Q: What does DD-RSH-CAM give for interstitial N in monoclinic HfO2 (P21/c) (remark: a lower state may be missing; this method missed its lab check)?
A: The (3+/2+) charge transition level above the VBM is 1.56 eV, the (3+/2+) charge transition level below the CBM is 5.22 eV, the (2+/+) charge transition level above the VBM is 2.88 eV and the (2+/+) charge transition level below the CBM is 3.91 eV.

Q: What does DD-r2SCAN give for substitutional boron on the carbon site adjacent to substitutional phosphorus on the silicon site (BC–PSi) in 3C-SiC (F-43m, cubic) (most favourable atomic arrangement for each defect charge) (remark: not checked against measurements)?
A: The (+/0) charge transition level above the VBM is 0.34 eV, the pressure dependence of the (+1/0) level above EV, d(ET − EV)/dP is 1 meV/GPa and the pressure coefficient of the energy separation from the (+1/0) level up to the CBM is -3 meV/GPa.